Computed values

We ran DFT-PBE on HoNiSn3Sb [Cmmm] and found that its lattice constant a is 4.515 Å, its cell parameter along the b axis is 28.86 Å and its c is 4.365 Å. We ran DFT-PBEsol on BaFe2P2I2 [Immm] (+1% [100] uniaxial strain) (remark: doubtful) and found that its mean density of states in a window of roughly ±0.2 eV centred on EF is 0.389 states/eV per atom and its spin polarisation near the Fermi level is 0.49 %. We ran DFT-PBEsol on alpha-LiAlO2 [R-3m] (-0.5% biaxial strain in the (0001) plane) and found that its total (electronic + ionic) dielectric constant is 10.9. We ran PBE+U on Co2GaO4 [I4_1/amd] and found that its lattice constant a is 5.888 Å and its c is 8.492 Å. We ran PBE+U on CsNiSnO4 [P2_1] and found that its magnetization M is 0.00 μ_B/atom. We ran PET-OMAD-S+D3(BJ) (machine-learned potential) on K2Na2OI2 [I4/mmm] ((001)-plane biaxial strain: +1.2%) and found that its strain energy per atom is 0.955 meV/atom and its average in-plane stress (tensile positive) is 0.438 GPa. When V3Mn3Sn2 [Pm] (-2% [010] uniaxial strain) is calculated with DFT-PBE (remark: doubtful), the magnetization M is 0.56 μ_B/atom. When ordered TaAs0.5P0.5 [Imm2] ((001)-plane biaxial strain: -0.5%) is calculated with DFT-PBE, the mean density of states in a window of roughly ±0.2 eV centred on EF is 0.141 states/eV per atom, the strain energy per atom is 0.962 meV/atom and the average in-plane stress (tensile positive) is -1.784 GPa.